Computed values

Compound	Symmetry	Case	Functional	Remark	Result
triclinic Cd1 Hg1 Mg4 Se6	No. 1	-	DFT (r2SCAN)	doubtful	hole mass (harmonic mean over directions) 0.465 m_e
ScNbO4	Cmcm	-	DFT (r2SCAN)	-	hole mass (harmonic mean over directions) 1.793 m_e; median energy of the optical transitions 8.095 eV
orthorhombic Ag1 Ga1 S2	No. 33	-	DFT-PBEsol	-	hole mass (harmonic mean over directions) 0.382 m_e
cubic Cs3 H6 Ir1	No. 225	-	DFT (LDA)	doubtful	hole mass (harmonic mean over directions) 8.419 m_e
monoclinic Hf1 S1 Se1	No. 15	-	r2SCAN+D3(BJ)	-	hole mass (harmonic mean over directions) 0.675 m_e
Ir4Sb4Te3S	R3	-	DFT (r2SCAN)	-	hole mass (harmonic mean over directions) 0.309 m_e; energy of mixing from IrSbTe and IrSbS in the P213 structure 46.86 meV/atom
monoclinic Pb2 S3 Se5 Sn6	No. 8	-	rev-vdW-DF2	doubtful	hole mass (harmonic mean over directions) 0.158 m_e
K4I3Cl	Pm-3m	-	DFT-PBEsol	-	hole mass (harmonic mean over directions) 1.016 m_e; shear modulus (Hill average) 6.81 GPa; Young's modulus (Hill average) 17.50 GPa; highest zone-centre vibration of the computed cell 128.6 cm⁻¹; energy of mixing from KCl and KI in the Fm-3m structure 33.78 meV/atom; Poisson's ratio (Hill average) 0.284
monoclinic Rb2 Se4 Sn2 Sr1	No. 12	-	rMS-RPBEl	doubtful	hole mass (harmonic mean over directions) 0.613 m_e
triclinic Ag4 Ga4 S5 Se3	No. 1	-	hybrid DFT (HSE06)	-	hole mass (harmonic mean over directions) 0.484 m_e; energy of mixing from AgGaS2 and AgGaSe2 in the Pna21 structure 5.748 meV/atom
ScCuOS	R-3m	-	DFT-PBEsol	-	hole mass (harmonic mean over directions) 0.739 m_e; shear modulus (Hill average) 58.24 GPa; Young's modulus (Hill average) 153.0 GPa; elastic constant C11 203.5 GPa; elastic constant C12 112.6 GPa
monoclinic Bi2 S4 Sb4 Te5	No. 8	2D sheet, number of layers: 1	rVV10	-	hole mass (harmonic mean over directions) 0.316 m_e
monoclinic Ge1 Ir1 Se1	No. 4	-	SCAN	doubtful	hole mass (harmonic mean over directions) 0.373 m_e
monoclinic Mo1 S6 Te4 W4	No. 8	2D sheet, number of layers: 1	DFT (LDA)	-	hole mass (harmonic mean over directions) 5.069 m_e
rhombohedral As1 O3 Sc1	No. 160	-	DFT (LDA)	-	hole mass (harmonic mean over directions) 1.711 m_e; shear modulus (Hill average) 33.80 GPa; Young's modulus (Hill average) 91.11 GPa; elastic constant C11 196.0 GPa; elastic constant C12 115.9 GPa; elastic constant C13 62.07 GPa
tetragonal Be2 Sb4 Si1 Sn1	No. 82	-	MS1	doubtful: the gap is so narrow that the bands may be inverted	hole mass (harmonic mean over directions) 0.161 m_e
Mg3Te2Se	Immm	-	DFT-PBEsol	-	hole mass (harmonic mean over directions) 0.485 m_e; shear modulus (Hill average) 35.56 GPa; Young's modulus (Hill average) 87.38 GPa; energy of mixing from MgSe and MgTe in the Fm-3m structure 21.35 meV/atom; Poisson's ratio (Hill average) 0.229; longitudinal speed of sound in a polycrystal 4.632 km/s
monoclinic Cs1 Cu2 Na2 P2 Rb1	No. 6	-	DFT (LDA)	-	hole mass (harmonic mean over directions) 1.578 m_e
melilite-type Sr₂CdGe₂OS₆	-	-	DFT (LDA)	doubtful	hole mass (harmonic mean over directions) 1.305 m_e
trigonal B2 F2 O3 Sn1	No. 157	-	mBEEF	-	hole mass (harmonic mean over directions) 1.608 m_e
MnPt3O8	R-3m	-	rVV10	not the ground state	hole mass (harmonic mean over directions) 5.139 m_e; largest spin moment on one atom 2.817 μB
orthorhombic Cu4 Ge1 Mg2 S4 Se4 Si1	No. 38	-	DFT (r2SCAN)	-	hole mass (harmonic mean over directions) 0.508 m_e; energy of mixing from Cu4Mg2SiGeS8 and Cu4Mg2SiGeSe8 in the Amm2 structure 6.953 meV/atom
cubic Ba1 Ca1 Mg1 Mo1 O6	No. 216	-	TASK	doubtful	hole mass (harmonic mean over directions) 0.955 m_e
SnSi5N8	F-43m	-	SOGGA	-	hole mass (harmonic mean over directions) 0.861 m_e; highest zone-centre vibration of the computed cell 1027 cm⁻¹; energy of mixing from Si3N4 and Sn3N4 in the Fd-3m structure 71.59 meV/atom